DFT results

| Compound | Symmetry | System | Theory | Result |
|---|---|---|---|---|
| ordered NaMg0.5Cd0.5 | P63/mmc | +1.5% uniaxial strain parallel to [1-100] | MACE-MPA-0 (machine-learned potential) | volume 29.0 Å³/atom |
| Cu2CoSnSe4 | I-42m | +2.4% biaxial strain in the (110) plane | r2SCAN | density of states within about 0.2 eV of the Fermi level 0.184 states/eV per atom; spin polarisation near the Fermi level -4.61 %; largest spin moment on one atom 2.230 μB |
| AlBN2 | R3m | -1% biaxial strain parallel to (0001) | TPSS | electron effective mass 0.42 m_e |
| Ni3Co3RuFe | P-4m2 | +2% uniaxial strain parallel to [100] | PBE | lattice constant c 7.004 Å; density 9.207 g/cm³; mean distance to the nearest neighbour 2.487 Å; shortest distance from Ru to its first shell of neighbours 2.518 Å; longest distance from Ru to its first shell of neighbours 2.569 Å; mean transverse strain -0.688 % |